First-principles data

Boltzmann equation in r2SCAN+rVV10 predicts that CrPSe3 (C2/m) has a wave-like tunneling fraction of the lattice thermal conductivity at room temperature from the Boltzmann transport equation with r2SCAN of 5.92 % and a mean relative phonon linewidth at room temperature (dispersion-corrected r2SCAN) of 1.8 %. r2SCAN meta-GGA predicts that the (111) surface plane of cubic La2O3 has a VBM depth below vacuum of 4.91 eV. r2SCAN meta-GGA gives rhombohedral Ta6C3N (R3, No. 146) a ρ_calc of 14.91 g/cm³, a formation energy with respect to competing phases of 75 meV/atom, a cohesive energy of 8.25 eV/atom and an electronic density of states at the Fermi level N(E_F) of 0.45 per eV per atom. r2SCAN meta-GGA predicts that the (02-21) surface plane of trigonal Ru2Al3 (P-3m1, No. 164) has an E_surf of 1.96 J/m^2.